Q: What does r2SCAN+rVV10 give for a single Cu adatom on one layer of pseudomorphic Al on Ru(0001) (remark: the added element's arrangement is assumed)?
A: The shortest distance to an Al atom at the transition state of the lowest-barrier hop is 2.32 Å, the transition-state height above the clean surface's topmost atom, for the lowest-barrier hop is 1.72 Å and the abs(ms) of the adatom from Hirshfeld partitioning, saddle point of the lowest-barrier hop is 0.00 μ_B.

Q: What does r2SCAN+rVV10 give for a cobalt adatom on aluminum (111) (remark: functionals disagree on its spin)?
A: The shortest distance to an Al atom at the transition state of the lowest-barrier hop is 2.39 Å, the transition-state height above the clean surface's topmost atom, for the lowest-barrier hop is 1.69 Å and the abs(ms) of the adatom from Hirshfeld partitioning, saddle point of the lowest-barrier hop is 1.95 μ_B.